formula; symmetry; system; method; remark; result
zinc-blende cobalt mononitride; -; -1.5% uniaxial strain along [110]; TM; -; volume per atom 9.4 Å3/atom
Co4Y3La; Imm2; -; MACE-MPA-0 (machine-learned potential); -; "Voigt–Reuss–Hill shear modulus 31.38 GPa; isotropic Young's modulus in the Voigt–Reuss–Hill (VRH) scheme 83.35 GPa; highest Γ-point phonon frequency of the simulation cell 301.4 cm⁻¹; excess enthalpy over a mechanical mixture of P63/mmc LaCo and P63/mmc YCo 6.553 meV per atom; VRH Poisson's ratio 0.328; polycrystalline P-wave velocity 4.383 km/s"
TiTaV2Ge2; P4mm; -; r2SCAN; -; enthalpy of formation -0.55 eV/atom
Cd2I3Cl3; C2; +2% biaxial strain in the (001) plane; sX-LDA; -; computed lowest direct bandgap 3.154 eV
OsC4O4; Ibam; -; r2SCAN; doubtful: it includes the strain energy of another functional's geometry; enthalpy of formation -0.70 eV/atom
Ag4Rh; I4/m; +2.4% uniaxial strain along [001]; r2SCAN; -; average strain perpendicular to the loading direction -0.927 %
Be2LiNaSb2; P-3m1; -; HSE12s; -; computed electronic band gap 1.32 eV
Mo3Ta; P2/m; -; MS-PBEl; doubtful: it includes the strain energy of another functional's geometry; enthalpy of formation -0.10 eV/atom
SnZn2Mg3; P4/mmm; -; r2SCAN; -; DOS near E_F (about ±0.2 eV) 0.356 states/eV per atom
AlCa3N3; P4/mmm; +2% uniaxial strain along [001], other dimensions held; PBEsol; without LO-TO splitting; highest-frequency Γ mode without LO–TO splitting 936 cm⁻¹
Hg3Cd3S4Te2; P3m1; -; Stillinger-Weber (force field); -; "elastic stiffness coefficient c44 22.87 GPa; VRH Poisson's ratio 0.307; polycrystalline P-wave velocity 3.587 km/s; isotropic aggregate V_S 1.891 km/s; elastic-constant Debye temperature T_D 208.5 K"
manganese distannide; I4/mcm; -; HSE06; -; magnetic moment per atom 1.29 μ_B/atom